Calculated properties

[r²SCAN] Co3Zn2 (R-3m): resistivity times mean free path along worst axis = 12.4 ×10⁻¹⁶ Ω m², spin polarisation of current = 26 %
[r²SCAN] Y3Rh4P4 (Immm): mean Bader charge (Y) = 1.72 e, mean Bader charge (Rh) = -0.42 e, mean Bader charge (P) = -0.87 e
[r²SCAN] Pt12Ga3Si (P4/mmm): interband ε2 (0.5 eV) = 9.1, interband ε2 (0.75 eV) = 15, interband ε2 (1 eV) = 23, interband ε2 (1.25 eV) = 29, interband ε2 (1.5 eV) = 29, interband ε2 (2 eV) = 47
[r²SCAN] Sc4RhBi (P21/m): plasma frequency = 1.63 eV, rms Fermi velocity = 1.88 ×10⁵ m/s, resistivity times mean free path = 37.8 ×10⁻¹⁶ Ω m², lowest plasma frequency = 1.46 eV, highest plasma frequency = 1.81 eV, resistivity times mean free path along best axis = 32.5 ×10⁻¹⁶ Ω m²
[r²SCAN] MgInSn4 (P21/c): interband ε2 (3 eV) = 8.8, interband ε2 (5 eV) = 1.9
[r²SCAN] AcAg(SeO3)2 (R-3): computed band gap = 3.95 eV
[r²SCAN] Cu2PS4 (I-42m): electrons per atom (filled shells, Cu 3d) = 9.6, band centre from the Fermi level (filled shells, Cu 3d) = -2.19 eV, electrons per atom (filled shells, P 3p) = 2.8, electrons per atom (filled shells, S 3p) = 4.6, band centre from the Fermi level (filled shells, S 3p) = -3.50 eV
[r²SCAN] Rb2NpO4(O2) (Immm): nearest neighbours (O–O) = 1.33 Å, nearest neighbours (Np–O) = 1.88 Å, nearest neighbours (Rb–O) = 2.85 Å
[r²SCAN+rVV10] C18H12O4S4 (P-1): electrons per atom (filled shells, C 2p) = 2.7, band centre from the valence band top (filled shells, C 2p) = -5.34 eV, electrons per atom (filled shells, H 1s) = 0.7, band centre from the valence band top (filled shells, H 1s) = -6.22 eV, electrons per atom (filled shells, O 2p) = 4.4, band centre from the valence band top (filled shells, O 2p) = -4.38 eV
[r²SCAN+U] Ca3Fe5Sn3O16 (Pm): states at Fermi level with spin-orbit coupling = 0.06 per eV per atom
[r²SCAN+U] Sr2YNi2AlO7 (Ima2): energy above hull = 54 meV/atom, density = 5.17 g/cm³
[r²SCAN+rVV10] C28H20CoN8O12 (C2): electrons per atom (filled shells, Co 3d) = 7.2, band centre from the valence band top (filled shells, Co 3d) = -1.80 eV, electrons per atom (filled shells, C 2p) = 2.6, band centre from the valence band top (filled shells, C 2p) = -6.09 eV, electrons per atom (filled shells, O 2p) = 4.4, band centre from the valence band top (filled shells, O 2p) = -4.74 eV
[r²SCAN] PrCuSi (P63/mmc): nearest neighbours (Cu–Si) = 2.41 Å, nearest neighbours (Pr–Cu) = 3.17 Å
[r²SCAN+rVV10] Cs4CdBi2 (R-3m): energy above hull = 0.0 meV/atom, cohesive energy = 1.87 eV/atom, density = 4.47 g/cm³, formation energy with spin-orbit coupling = -0.510 eV/atom
[HSE] Ac2MnO2Se2 (P-4m2): computed band gap = 3.17 eV
[r²SCAN+U] Rb2FeCrF6 (I4/mmm): electrons per atom (filled shells, F 2p) = 5.7, band centre from the valence band top (filled shells, F 2p) = -5.67 eV
[r²SCAN+rVV10] C11H15N5OS2 (P-1): computed band gap = 3.64 eV
[r²SCAN] CsInSn2F8 (P-1): nearest neighbours (Sn–F) = 2.02 Å, nearest neighbours (In–F) = 2.07 Å, nearest neighbours (Cs–F) = 2.90 Å
[r²SCAN+rVV10] Ba4Au2Bi5 (P2/m): mean Bader charge (Ba) = 1.29 e, mean Bader charge (Au) = -0.84 e, mean Bader charge (Bi) = -0.70 e
[r²SCAN] VRh6Ga5 (Cmmm): volume = 13.6 Å³ per atom
[r²SCAN+rVV10] KGdSiS4 (P21): electron density of states mass = 32 m_e, effective density of conduction states at 300 K = 4.6e+21 per cm³, distance to the next conduction band of its spin = 0.01 eV, hole mass = 1.3 m_e, hole density of states mass = 4.2 m_e, effective density of valence states at 300 K = 2.2e+20 per cm³
[r²SCAN] Ba6MgZn5 (Cmmm): electrons per atom (filled shells, Ba 5p) = 6.0, band centre from the Fermi level (filled shells, Ba 5p) = -14.13 eV, electrons per atom (filled shells, Zn 3d) = 10, band centre from the Fermi level (filled shells, Zn 3d) = -7.18 eV
[r²SCAN+rVV10] NbS3 (P21/m): elastic constant (C46) = 0.1 GPa
[r²SCAN] V4RuRh4 (I4/mmm): magnetic moment = 0.00 μB per atom
[r²SCAN+U+rVV10] KZnMnCl5 (C2/c): hole mass (at 3° from c) = 2.7 m_e, hole mass (at 3° from the normal to the bc plane) = 29 m_e
[r²SCAN] Y5Ru4Pt (P4/mmm): wavelength (dip in reflectance) = 450 nm, reflectance (dip in reflectance) = 37 %
[r²SCAN+U shifted to the HSE06 gap] Ni5Nb(PO4)6 (R3): computed onset above band gap = 0.10 eV, onset of direct absorption at 10 per μm = 1.23 eV, direct absorption at 589 nm = 17 per μm, efficiency of an ideal solar cell 0.5 μm thick by direct absorption = 30.3 %
[r²SCAN] SrCoCuGe2 (I-4m2): nearest neighbours (Co–Ge) = 2.42 Å, nearest neighbours (Cu–Ge) = 2.42 Å, nearest neighbours (Sr–Ge) = 3.26 Å
[r²SCAN] Pb4GeS5 (I4): r2SCAN gap without the coupling = 0.78 eV
[r²SCAN] langasite-type Sr3Al3NbSi2O14: distance to the next valence band = 0.01 eV
[r²SCAN+rVV10 shifted to the HSE06 gap] ordered Rb2Te0.5S0.5 (P4/mmm): refractive index at long wavelengths = 1.83, electronic permittivity = 3.36, refractive index at 589 nm = 1.94, birefringence at long wavelengths = 0.012, birefringence at 589 nm = 0.016, onset of direct absorption at 1 per μm = 3.05 eV
[r²SCAN] Pt6Zn5Ge (Immm): width of hyperbolic range = 0.00 eV, mean interband ε2 from 800 to 2500 nm = 23